Calculations on CrFeK₆S₆ [Cm, #8] with r²SCAN yield a calculated band gap of 0.8 eV. Calculations on MnCuO₃ [Cm, #8] with r²SCAN yield a calculated band gap of 0.2 eV. Calculations on PdMnAc₂O₆ [R-3, #148] with r2SCAN+U yield a calculated band gap of 0.6 eV. Calculations on Ni₂AgKF₆ [P4/mmm, #123] with r2SCAN+U yield a calculated band gap of 3.5 eV. Calculations on NiRbO₂ [C2/m, #12] with HSE06 yield a calculated band gap of 3.1 eV. Calculations on Li₄SCl₂ [I-42m, #121] with r2SCANh yield a calculated band gap of 3.9 eV. Calculations on ordered Ba₀.₅Sr₀.₅HgO₂ [P-3m1, #164] with G0W0 with spin-orbit coupling yield a calculated band gap of 4.6 eV. With r2SCAN+U, we obtain for Mn₂CdCl₆ [Pnnm, #58] a calculated band gap of 3.7 eV. Calculations on W3Se4Br2Cl2 [Cm] with HSE06 yield a calculated band gap of 1.5 eV. With HSEsol, we obtain for Si₂As₂Se₇ [Imm2, #44] a calculated band gap of 2.3 eV. With HSE06, we obtain for Ca₂BN₅ [R-3m, #166] a calculated band gap of 3.9 eV. Calculations on Hg₃Te₂Br₂ [C2, #5] with HSE06 yield a calculated band gap of 2.5 eV. Experiment gives Hg3Te2Br2 (cubic, I213) a band gap of 2.7 eV. Calculations on Mn₂Cs₇Br₁₁ [C2/m, #12] with r2SCAN+rVV10 yield a calculated band gap of 2.9 eV. With HSE06, we obtain for ordered K₀.₅Li₀.₅ZnP [P-3m1, #164] a calculated band gap of 2.2 eV. With HSE06, we obtain for Be₂RaN₂ [I4/mcm, #140] a calculated band gap of 1.8 eV. Calculations on ZrPtGe [F-43m] with HSE06 yield a calculated band gap of 1.6 eV. Calculations on AcLiS₂ [R-3m, #166] with DD-r2SCANH with spin-orbit coupling yield a calculated band gap of 3.9 eV. With HSE06, we obtain for LuCsO₂ [P3₁21, #152] a calculated band gap of 4.6 eV. Calculations on MgB₂C₄ [Cmcm, #63] with r²SCAN yield a calculated band gap of 1.4 eV. With HSE06, we obtain for Fe₃CuO₆ [R3, #146] a calculated band gap of 1.8 eV. Calculations on GaNb₅Zr₄ [P4mm, #99] with PBE yield a calculated band gap of 0.0 eV. Calculations on Zn₃AsI₃ [Pm, #6] with HSE06 yield a calculated band gap of 2.5 eV. With r2SCAN+rVV10, we obtain for Re₂CrRbAs₃ [P2₁/m, #11] a calculated band gap of 0.3 eV. With HSE06, we obtain for NbK₂O₃F [I4mm, #107] a calculated band gap of 3.1 eV.